Formula  Space group  System  Functional  Remark  Result
Mo2N  R-3m  (11-20) surface, 7.3 Å film  DFT (PBE)  -  surface formation energy 2.71 J/m²
orthorhombic ordered Hf0.5Ti0.5S2(0 1 0) surface  Cmmm  slab thickness = 8.4 Å  HSE06 hybrid DFT  -  computed minimum vertical band gap 1.343 eV
orthorhombic Al1 N3 Sc2(0 0 1) surface  Immm  slab thickness = 18.3 Å  DFT (PBE)  -  electron affinity (EA) 2.68 eV
orthorhombic Mn1 P2 V1(0 1 0) surface  Pmn21  slab thickness = 10.6 Å  DFT (PBE)  doubtful  work function Φ 4.64 eV